Computed values

| Compound | Case | Functional | Remark | Result |
|---|---|---|---|---|
| the reaction RuCl3* → RuCl2* + Cl* on Ru/Si-terminated CsCl-type RuSi(110) | - | r2SCAN+rVV10//rev-vdW-DF2 | this method puts whole depositions too far uphill | reaction energy for separately adsorbed reactants and products -0.21 eV |
| wz-GaN with a cation-site Er concentration of 25% | zero external stress, random alloy modelled by one Ga36Er12N48 SQS | PBEsol | not checked against measurements | unit-cell dimension a 3.332 Å; unit-cell parameter c 5.265 Å |